Calculations on Ca diffusing by the vacancy mechanism in molybdenum mononitride (MoN) (No. 62) (on Mo's site, paired with a vacancy of Mo, axes b < c < a) with optB86b-vdW on r²SCAN geometries (remark: not checked against measurements; the perfect host can distort, which makes this less sure; a structure wasn't relaxed in its final electronic state; activation energies built on it missed their lab check) yield an activation energy for migration in the [010] direction of 3.21 eV, an upper estimate of the hopping barrier for two-dimensional migration within the (100) plane of 3.43 eV, an E$_m$ (3D), upper bound of 3.66 eV and a peak energy of the highest impurity–vacancy exchange step, measured from the most strongly bound impurity–vacancy pair of 0.73 eV.

With PBEsol on r²SCAN geometries, we obtain for interstitial Os (Os$_\text{i}$) diffusion in trinickel silicide (Ni$_3$Si) (No. 221) (remark: not checked against measurements; a lower path may be missing) an E$_m$ in the (010) plane of 1.25 eV, a migration barrier in all three dimensions of 1.47 eV and a highest saddle-point energy along the Os diffusion path relative to bulk Os of 6.16 eV.

Calculations on Os diffusing by the vacancy mechanism in hafnium nitride (HfN) (No. 225) (on Hf's site, paired with a vacancy of Hf) with PBEsol on r²SCAN geometries (remark: not checked against measurements; activation energies built on it missed their lab check) yield a migration barrier in all three dimensions of 3.15 eV and a peak energy of the highest impurity–vacancy exchange step, measured from the most strongly bound impurity–vacancy pair of 3.15 eV.

With PBEsol on r²SCAN geometries, we obtain for Co diffusing by the vacancy mechanism in rhodium aluminide (RhAl) (No. 221) (on Al's site, paired with a vacancy of Al) (remark: not checked against measurements; activation energies built on it missed their lab check) a migration barrier in all three dimensions of 2.63 eV and a peak energy of the highest impurity–vacancy exchange step, measured from the most strongly bound impurity–vacancy pair of 2.63 eV.

With r2SCAN, we obtain for interstitial Co (Co$_\text{i}$) diffusion in α-quartz germania (No. 152) (path: the lowest for long-range travel along one line, charge +2) (remark: not checked against measurements) an E$_{mig}$ of 0.22 eV.

Calculations on diffusion of the pair of substitutional Al and a vacancy on Ta sites along the (11-21) twin boundary in WC-type TaN with r2SCAN (remark: not checked against measurements) yield an energy barrier to migration along [1-100] of 3.12 eV and an energy barrier to migration along [11-2-6] of 3.12 eV.

With PBEsol, we obtain for diffusion of the pair of substitutional Mg and a vacancy on Al sites along the (112)[1-10] symmetric tilt grain boundary in θ-CuAl2 (remark: not checked against measurements; the defect's lowest form includes an antisite, and might come apart; a lower path may exist) an energy barrier to migration along [1-10] of 1.39 eV, an energy barrier to migration along [11-1] of 1.39 eV, a migration barrier along the easiest direction, referenced to bulk of 0.42 eV and a migration barrier in the easiest direction minus the bulk's, plus the segregation energy of -0.52 eV.

Calculations on interstitial Sb (Sb$_\text{i}$) diffusion in Al1 C1 Ta2 (No. 194) with optB86b-vdW on r²SCAN geometries (remark: not checked against measurements) yield an E$_m$ in the (001) plane of 1.19 eV, an E$_m$ (3D), upper bound of 8.55 eV and a highest saddle-point energy along the Sb diffusion path relative to bulk Sb of 4.22 eV.